{"formula": "ordered Si₀.₅Sn₀.₁₂₅Ge₀.₃₇₅", "sg": "P4̄3m", "xc": "PBE", "density [g/cm3]": 3.982, "average nearest-neighbor distance [Å]": 2.464, "a [Å]": 5.721, "mean interatomic distance between germanium and its 4 nearest neighbouring atoms [Å]": 2.450, "mean interatomic distance between tin and its 4 nearest neighbouring atoms [Å]": 2.564}
{"formula": "Cs₅AgS₃ (cesium silver sulfide)", "sg": "P6̄2m", "xc": "PBE", "density [g/cm3]": 3.733, "average nearest-neighbor distance [Å]": 3.092, "a [Å]": 9.268, "c-axis length [Å]": 5.194, "average nearest-neighbor distance for sulfur atoms [Å]": 2.559}